First-principles data

We ran HISS on a Ga dangling bond with three N back-bonds plus an added F atom near the interface between HfO2 and GaN(0001) (Ga-face GaN(0001)/HfO2, interface no. 1, 0.7 Å on the GaN side) (remark: one site in one model; the site was built around H, so may be tight; a lower structure may be missing; the passivant also bonds to other atoms; not checked against measurements) and found that its energy change upon passivation, with atoms supplied by or released as F2 molecules and the Fermi energy at the center of the GaN bandgap (negative when exothermic) is -4.00 eV and its passivation energy E_pass (HF in, 1/2 H2 out, negative = exothermic) at midgap Fermi level of GaN is -0.96 eV.